DFT-r2SCAN gives monoclinic Y3RhGe3 [C2/m] a real part of the dielectric function at 633 nm of 6.1 and an imaginary part of the dielectric constant at a wavelength of 633 nm of 12.
DFT-r2SCAN gives tetragonal Hf2NbMn [P4/mmm] a R at λ = 450 nm of 45 %, a R at λ = 550 nm of 50 %, a R at λ = 633 nm of 60 % and a R at λ = 650 nm of 61 %.
r2SCAN shifted to the HSE06 gap predicts that monoclinic Na3ScAs2Se6 [C2/m] has a RI (λ = 589 nm, ⊥ ab plane) of 3.21, a n (E ∥ b, λ = 589 nm) of 4.51 and a refractive index along the a axis at 589 nm of 4.51.
DFT-r2SCAN predicts that tetragonal BaAu2GaSi [P4/nmm] has a mean atoms-in-molecules (AIM) basin volume for Ba of 24.4 Å³, a mean atoms-in-molecules (AIM) basin volume for Au of 25.4 Å³, a mean atoms-in-molecules (AIM) basin volume for Ga of 17.4 Å³ and a mean atoms-in-molecules (AIM) basin volume for Si of 17.0 Å³.
DFT-r2SCAN predicts that Sc2Zn3Al3 [Pmmm] has a bulk modulus B_0 of 89 GPa.
DFT-r2SCAN predicts that YCu2Al [P63/mmc] has a volume per atom of 17.3 Å^3/atom.
DFT-r2SCAN predicts that orthorhombic MgCd3O4 [Pmmm] has a C44 of 65.3 GPa, a C55 of 58.2 GPa and a C66 of 65.8 GPa.
r2SCAN+U gives CoMnFeO4 [P4122] a conduction-band density-of-states effective mass of 1.4 mₑ, an effective density of states for electrons at T = 300 K of 4.2e+19 cm^-3, an energy separation to the next conduction band of the same spin of 0.00 eV, an energy distance to the bottom of the conduction band of opposite spin of 0.27 eV, a hole effective mass m_p* of 1.7 mₑ and a hole density-of-states effective mass of 1.2 mₑ.